At the optB88-vdW level, fcc molybdenum shows a DOS near E_F (about ±0.2 eV) of 1.195 states/eV per atom and an average v_F of 5.779 10⁵ m/s.